First-principles data

At the PBEsol ΔSCF on r2SCAN+rVV10 geometries level, a surface Hf atom (bonded to 4 F and 4 O; 2.3 Å below the adsorbate-free surface's top heavy atom) beside intact adsorbed AlMe2Cl on surface-fluorinated (-111)-oriented monoclinic HfO2 (fluorine areal density 18.3 nm⁻²) (coverage 0.76 per nm²) (remark: its lab check passed, but had no case like this; the surface is metastable, as it has a lower form; its calibration, in a metal, may not carry over; a bond of the surface opens; less sure, as electrons probably drifted into a level that the hole pulls down; less sure for a transition metal in a compound) shows a core-level Hf 4f7/2 binding energy (from the vacuum level of the adsorbate-free surface, calibrated to one measured line) of 24.44 eV.
According to HSE06-D3(BJ) on r2SCAN+rVV10 geometries, a bilayer of SnSSe (S-Sn-Se from the bottom) in AbC BcA stacking (sites lettered from the bottom, anions in capitals) (remark: not checked against measurements; sensitive to the layer spacing, which this method didn't relax) has an energy relative to AbC AbC stacking of 21.37 meV per unit cell.
According to rev-vdW-DF2, the band of the bend of OH bonded to Si (mixed with the Si-O stretch of OH bonded to Si; the higher in wavenumber of 2 such; one mode per cell) at the reacting site after the step O-HfCl3* + HCOOH → O-HfCl2(O2CH)* + HCl (earlier: HfCl4 binds at O-H and loses Cl as HCl) on hydroxylated α-cristobalite SiO2(101) (single silanols, 4.9 OH/nm²) (1.6 nm² cell) (remark: such values missed their lab check in r2SCAN+rVV10; the product may have lower forms) has a harmonic wavenumber of 995 cm-1.
According to r2SCAN+rVV10, a Janus monolayer of SnS-type Si2SeTe with the SiSe half above and the SiTe half below (lowest form kept from a search in a 3×1 cell, on the polar form's lattice, space group Pm) (remark: not checked against measurements; only roughly relaxed, and may have returned to the polar or another known form) has a magnitude of the electrostatic potential step across it of 0.28 V and a thickness between its outer atomic planes of 4.68 Å.
According to r2SCAN on HSE06 geometries, a complex of a C atom occupying a N lattice site and a C atom occupying a N lattice site in wurtzite AlN (charge +1, spin 1/2, about Cs symmetry, nucleus: Al with 2 N at 1.82 Å and 2 C at 1.87 to 1.97 Å, 1.87 Å from the atom with the most spin) (remark: this charge is never the stable one; the isotropic part lacks core polarization) has an isotropic ²⁷Al hyperfine coupling a of -15.3 MHz and an axial ²⁷Al hyperfine coupling b (A∥ = a + 2b) of -0.92 MHz.
According to optB88-vdW on rev-vdW-DF2 geometries, an ordered monolayer of the alkyne C6H10 (R-C≡CH → RCC* + ½ H2, R = butyl) on bare Pt(111) surface (5 molecules per nm², 1 per cell) (remark: not checked against measurements) has a reaction energy per molecule (from the uncoated surface and the gas, negative if favourable) of -1.48 eV.
According to RPBE, an O vacancy near the interface of SiO2 on Si0.75Ge0.25(001) strained to Si (5.7 Å into the amorphous SiO2 from interface 1, total charge 0, reaction: Si-Si + HCl → Si-Cl + H-Si) (remark: one path at one site in one model; an end point may not be fully relaxed; may include a change elsewhere in the stack; the reactants have a lower arrangement; not checked against measurements) has a reaction energy (final less initial state) of -0.85 eV.
At the G0W0@ωB97X-D3(BJ)//ωB97X-D3(BJ) level, gaseous Ir(CO) (name: carbonyliridium) (remark: not checked against measurements) shows a binding energy of occupied level 7 (counted from the highest, with levels of like energy grouped) of 15.5 eV, a binding energy of occupied level 8 (counted from the highest, with levels of like energy grouped) of 16.2 eV, a binding energy of occupied level 9 (counted from the highest, with levels of like energy grouped) of 19.0 eV and a binding energy of occupied level 10 (counted from the highest, with levels of like energy grouped) of 34.3 eV.
According to LAK on r2SCAN geometries, an O atom (bonded to 3 In and 1 Ga; 2.82 Å from the defect) at an O vacancy (charge +2; the missing O was bonded to 1 In and 2 Ga; nearest metals Ga at 2.6 Å, In at 2.7 Å, In at 2.9 Å, Ga at 2.9 Å and Ga at 3.5 Å) in a-InGaO (In:Ga = 2:1) (remark: such values missed their lab check; a learned potential made the glass; includes a lasting rearrangement of the glass) has a quadrupole coupling C_Q of ¹⁷O of 3.40 MHz.
At the r2SCAN+rVV10 level, a surface Al atom (bonded to 5 O, and to C of the adsorbate; 1.6 Å below the adsorbate-free surface's top heavy atom) beside reacted AlMe3 (split into C2H6Al (on Al and O) and CH3 (on Al)) on hydroxyl-covered α-Al2O3(1-102) bearing 4.1 bridging and 4.1 terminal OH per nm² (coverage 0.82 per nm²) (remark: other products may be lower) shows a shortest bond length Al-O of 1.79 Å, a longest bond length Al-O of 1.99 Å and a bond length Al-C (to the adsorbate) of 2.26 Å.
According to binary-encounter-Bethe (BEB) theory on Hartree-Fock orbitals with an ωB97M-V threshold, gaseous SiH(NHMe) (name: hydrido(methylamido)silicon) (remark: this method missed its lab check) has a peak total electron-impact ionization cross section of 9.10 Å².
At the r2SCAN+rVV10 level, the band of the rock of NH2 bonded to Si (the higher in wavenumber of 2 such; 2 modes per cell) at the reacting site after the step N-H* + HfCl4 → N-HfCl3* + HCl on β-phase Si3N4 (10-10) surface with areal densities of 4.5 NH2/nm² and 4.5 NH/nm² (1.3 nm² cell) (remark: such values missed their lab check in r2SCAN+rVV10; the product may have lower forms) shows a harmonic wavenumber of the band's lowest mode of 926 cm-1 and a harmonic wavenumber of the band's highest mode of 933 cm-1.